r2SCAN meta-GGA run on Cr₃FeAl₂ intermetallic in P4mm, tetragonal finished: CIE 1976 lightness = 77, CIE 1976 a* coordinate = 2, colour coordinate b* = 1, C* = 2
r2SCAN meta-GGA run on LaMnRuSi2 in I-4m2 finished: CIE 1976 lightness = 75, CIE 1976 a* coordinate = 2, colour coordinate b* = 3, C* = 4
r2SCAN meta-GGA run on Sr2Au2Al in C2/c finished: CIE 1976 lightness = 85, CIE 1976 a* coordinate = -1, colour coordinate b* = 3, C* = 4
r2SCAN meta-GGA run on Zr2Ni3Zn in P63/mmc finished: CIE 1976 lightness = 84, CIE 1976 a* coordinate = -2, colour coordinate b* = 5, C* = 5
r2SCAN meta-GGA run on Sr₃Ir₂In₃ intermetallic in Cmcm, orthorhombic finished: CIE 1976 lightness = 77, CIE 1976 a* coordinate = -3, colour coordinate b* = 2, C* = 4
r2SCAN meta-GGA run on BaCuIn₂Sn intermetallic in I4mm, tetragonal finished: CIE 1976 lightness = 80, CIE 1976 a* coordinate = 2, colour coordinate b* = -3, C* = 4
r2SCAN meta-GGA run on SrPt2AlSi in I-4m2 finished: CIE 1976 lightness = 85, CIE 1976 a* coordinate = 3, colour coordinate b* = 6, C* = 7
r2SCAN meta-GGA run on SrPd₆Al₁₂ intermetallic in R3̄m, rhombohedral finished: CIE 1976 lightness = 82, CIE 1976 a* coordinate = -2, colour coordinate b* = 0.00, C* = 2
r2SCAN meta-GGA run on strontium silver sulfide (SrAg₃S₃) in R3̄, rhombohedral finished: CIE 1976 lightness = 41, CIE 1976 a* coordinate = -3, colour coordinate b* = -12, C* = 12
r2SCAN meta-GGA run on Sc₂CrFe₃ intermetallic in P6₃/mmc, hexagonal finished: CIE 1976 lightness = 79, CIE 1976 a* coordinate = 1, colour coordinate b* = 3, C* = 3
r2SCAN meta-GGA run on Fe4Pt5Cu in P4/mmm finished: CIE 1976 lightness = 82, CIE 1976 a* coordinate = -2, colour coordinate b* = 0.00, C* = 2
r2SCAN meta-GGA run on SrCuGa₂ intermetallic in Cmcm, orthorhombic finished: CIE 1976 lightness = 74, CIE 1976 a* coordinate = 2, colour coordinate b* = -2, C* = 3
r2SCAN meta-GGA run on Nb₂RhZn intermetallic in P4/mmm, tetragonal finished: CIE 1976 lightness = 83, CIE 1976 a* coordinate = 3, colour coordinate b* = 9, C* = 9
r2SCAN meta-GGA run on VAgAl intermetallic in P4/nmm, tetragonal finished: CIE 1976 lightness = 77, CIE 1976 a* coordinate = 2, colour coordinate b* = 0.00, C* = 2
r2SCAN meta-GGA run on Zr2PdGa in Amm2 finished: CIE 1976 lightness = 77, CIE 1976 a* coordinate = 0.00, colour coordinate b* = 6, C* = 6
r2SCAN meta-GGA run on Y₂PtAu₃Al₄ intermetallic in P4̄m2, tetragonal finished: CIE 1976 lightness = 78, CIE 1976 a* coordinate = 5, colour coordinate b* = 10, C* = 11
r2SCAN meta-GGA run on barium silicide (BaSi₆) in Im3̄m, cubic finished: CIE 1976 lightness = 64, CIE 1976 a* coordinate = 0.00, colour coordinate b* = -15, C* = 15
r2SCAN meta-GGA run on TaMoIrPt intermetallic in Pmmm, orthorhombic finished: CIE 1976 lightness = 80, CIE 1976 a* coordinate = 0.00, colour coordinate b* = 0.00, C* = 1
r2SCAN meta-GGA run on lanthanum platinum gallium germanide (LaPtGa₂Ge) in I4mm, tetragonal finished: CIE 1976 lightness = 79, CIE 1976 a* coordinate = 0.00, colour coordinate b* = 3, C* = 3
r2SCAN meta-GGA run on calcium rhodium iridium arsenide (CaRhIrAs₂) in I4̄m2, tetragonal finished: CIE 1976 lightness = 73, CIE 1976 a* coordinate = 1, colour coordinate b* = 3, C* = 3
r2SCAN meta-GGA run on YScZn₁₀ intermetallic in Pmmm, orthorhombic finished: CIE 1976 lightness = 78, CIE 1976 a* coordinate = -1, colour coordinate b* = 0.00, C* = 1
r2SCAN meta-GGA run on Cu₃Ag₄ intermetallic in I4mm, tetragonal finished: CIE 1976 lightness = 90, CIE 1976 a* coordinate = 4, colour coordinate b* = 13, C* = 14
r2SCAN meta-GGA run on La₆Ag₅Zn intermetallic in Immm, orthorhombic finished: CIE 1976 lightness = 79, CIE 1976 a* coordinate = -6, colour coordinate b* = 6, C* = 8
r2SCAN meta-GGA run on FrAuSn₂ intermetallic in Cmcm, orthorhombic finished: CIE 1976 lightness = 73, CIE 1976 a* coordinate = 2, colour coordinate b* = 0.00, C* = 2
r2SCAN meta-GGA run on Zn₂In₃ intermetallic in P6₃/mmc, hexagonal finished: CIE 1976 lightness = 94, CIE 1976 a* coordinate = -1, colour coordinate b* = 0.00, C* = 1
r2SCAN meta-GGA run on Au₈Zn₃Ga₂ intermetallic in Cmmm, orthorhombic finished: CIE 1976 lightness = 92, CIE 1976 a* coordinate = 2, colour coordinate b* = 8, C* = 9
r2SCAN meta-GGA run on palladium platinum antimonide (PdPt₅Sb₂) in Pbam, orthorhombic finished: CIE 1976 lightness = 82, CIE 1976 a* coordinate = -2, colour coordinate b* = 1, C* = 2
r²SCAN+rVV10 run on strontium lanthanum telluride (SrLa₂Te₃) in P3̄m1, trigonal finished: CIE 1976 lightness = 47, CIE 1976 a* coordinate = 6, colour coordinate b* = 0.00, C* = 6
r²SCAN+rVV10 run on LaInBi₃ intermetallic in P2₁/m, monoclinic finished: CIE 1976 lightness = 83, CIE 1976 a* coordinate = -1, colour coordinate b* = 1, C* = 1
r2SCAN meta-GGA run on palladium indium arsenide (Pd₆In₂As) in P6̄2m, hexagonal finished: CIE 1976 lightness = 82, CIE 1976 a* coordinate = -3, colour coordinate b* = 9, C* = 9
r2SCAN meta-GGA run on iridium nickel germanide (Ir₂NiGe) in Fmmm, orthorhombic finished: CIE 1976 lightness = 80, CIE 1976 a* coordinate = 2, colour coordinate b* = 0.00, C* = 2
r2SCAN meta-GGA run on Y₃Ag₄Ga₂ intermetallic in C2/m, monoclinic finished: CIE 1976 lightness = 80, CIE 1976 a* coordinate = -2, colour coordinate b* = 20, C* = 21